Computed values

Nb-W-Mo compound NbW5Mo (space group Fmm2, orthorhombic), +2.25% biaxial strain parallel to (001); r2SCAN meta-GGA; density of states N(E) averaged over approximately EF ± 0.2 eV 0.410 states/eV per atom; average in-plane stress (σxx + σyy)/2 (tensile > 0) 9.970 GPa
Zn3GeS4 (space group Pmm2); r²SCAN+rVV10; me* 0.54 m₀
Mo-Ru compound Mo7Ru (space group Im-3m, cubic), lattice fixed to that of V7Ru; HSE06 hybrid DFT; bulk modulus B0 536 GPa
C12H8N2Te4 (space group P-1), +2% biaxial strain in the (001) plane; r²SCAN+D3(BJ); d_max from Te to its first coordination shell 2.066 Å; εzz (z normal to the (001) plane) -3.262 %
HfOI2 (space group R3m), at 1 GPa; vdW-DF-cx; computed bandgap 1.1 eV
CeRhNiSnSb (space group P4/nmm); PET-OMat-S (machine-learned potential); bulk modulus B0 100 GPa
NbMoW2Ru4Co8 (space group I4mm, tetragonal), at p = 5 GPa; r2SCAN meta-GGA; relative volume change -1.635 %
Ti-Pt compound Ti3Pt (space group Cmcm, orthorhombic), lattice fixed to that of Hf3Pt; HSE06 hybrid DFT; computed bandgap 0.0 eV; vs observed: unstrained Ti3Pt (A15, Pm-3n): band gap 0 eV (a metal, no gap)
SnGeSSe (space group Pm, monoclinic); HSE06 hybrid DFT; computed smallest direct gap 1.017 eV
SrBF5 (space group Pmn21, orthorhombic); rSCAN (remark: doubtful: it includes the strain energy of another functional's geometry); ΔEf -3.6 eV atom⁻¹
GeSi7 (space group R-3m, rhombohedral); r2SCAN meta-GGA; lattice parameter a 4.904 Å; c 24.84 Å; mass density 2.592 g cm⁻³; average nearest-neighbor distance ⟨dNN⟩ 2.465 Å; minimum distance from Si to its nearest neighbors 2.451 Å; d_max from Si to its first coordination shell 2.562 Å
TiMo2SSe5 (space group P3m1, trigonal); HSE06 hybrid DFT; computed bandgap 0.0 eV
PdSiSe3 (space group C2/m, monoclinic), ε_[100] = -2%, uniaxial; vdW-DF2; computed smallest direct gap 1.182 eV
Ag-Zn-In compound AgZnIn2 (space group R-3m, rhombohedral), +2.4% biaxial strain parallel to (0001); r²SCAN+rVV10+SOC (remark: doubtful); mean carrier speed at the Fermi energy 9.876 10⁵ m/s
chromium tin oxide (CrSn2O6) (space group P42/mnm, tetragonal), ε_[110] = -2.4%, uniaxial; GGA-PBEsol; density of states N(E) averaged over approximately EF ± 0.4 eV 0.249 states/eV per atom; spin polarization near EF 99.96 %; largest on-site spin moment 1.983 Bohr magnetons; E(ε) − E(0) 7.905 meV atom⁻¹; uniaxial tensile stress (negative in compression) -9.159 GPa
C4H10N2O2 (space group Pnma, orthorhombic), +0.8% biaxial strain parallel to (100); revPBE0; computed smallest direct gap 6.975 eV
indium gallium aluminum phosphide (In3Ga4AlP8) (space group Pm, monoclinic); PET-OMAD-S (machine-learned potential); V/N 22 A^3/atom
tungsten telluride (WTe3) (space group Cmcm, orthorhombic), applied [001]–[100] shear of +3.6%; r²SCAN+rVV10; density of states N(E) averaged over approximately EF ± 0.2 eV 0.367 states/eV per atom; E(ε) − E(0) 6.406 meV atom⁻¹; shear stress 2.207 GPa
C20H18N4 (space group P-1, triclinic); r²SCAN+D3(BJ); lowest ω_opt(Γ) (< 0 if imaginary) 59.55 cm^-1
calcium mercury arsenide (CaHgAs) (space group P63/mmc, hexagonal); GGA-PBEsol; V/N 24 A^3/atom
HfTaSe4 (space group P-3m1), +1.5% biaxial strain in the (0001) plane; r²SCAN+D3(BJ); εzz (z normal to the (0001) plane) -0.673 %
Cs3TeO3F3 (space group R3, rhombohedral); r2SCAN meta-GGA; lattice parameter a 6.743 Å; c 16.45 Å; mass density 4.856 g cm⁻³; average nearest-neighbor distance ⟨dNN⟩ 2.267 Å
Cs2N3Br (space group P4/mbm, tetragonal); GGA-PBEsol; static dielectric constant ε0 7
Cr-Ru compound CrRu2 (space group C2/m, monoclinic); rev-vdW-DF2; density of states N(E) averaged over approximately EF ± 0.2 eV 1.047 states/eV per atom